Simulation summary

Rb2GeF2Cl4 (No. 12) | DFT (PBEsol) | formation energy: -1.89 eV per atom
Ni4Fe (No. 87) | DFT (PBEsol) | formation energy: -0.04 eV per atom
Sn2MgS3 (No. 164) | PET-MAD-S 1.6 (machine-learned potential) | formation energy: -0.80 eV per atom
Ti2HfSiC4 (No. 156) | DFT-LDA | formation energy: -0.14 eV per atom
NiSi2 (No. 58) | MACE-MPA-0 (machine-learned potential) | formation energy: -0.20 eV per atom; vs measured: NiSi2 (Fm-3m): formation enthalpy = -86.5 kJ/mol (298 K)
InAl3As2SbP (Pm) | r2SCAN meta-GGA | formation energy: -0.45 eV per atom
MgScRbBr6 (No. 149) | DFT (PBEsol) | formation energy: -1.82 eV per atom
WNbSiP (No. 44) | DFT (PBEsol) | formation energy: -0.61 eV per atom
Lu3La5O12 (No. 6) | MACE-MPA-0+D3(BJ) (machine-learned potential) | formation energy: -3.63 eV per atom
Ca2OS (No. 166) | r2SCAN meta-GGA | formation energy: -2.71 eV per atom
Cr2MnMo6W3 (No. 44) | r²SCAN+rVV10 | formation energy: 0.14 eV per atom
Ga3WTi4 (No. 123) | DFT-LDA (remark: doubtful: it includes the strain energy of another functional's geometry) | formation energy: -0.40 eV per atom
C2NbMo3 (No. 164) | DFT (PBEsol) | formation energy: -0.27 eV per atom
BaPt3Ga2 (P6/mmm) | LAK (remark: doubtful: it includes the strain energy of another functional's geometry) | formation energy: -0.89 eV per atom
zircon-type VBiO4 | DFT (PBEsol) | formation energy: -2.02 eV per atom
Al2GaW (No. 139) | r²SCAN+SOC | formation energy: -0.03 eV per atom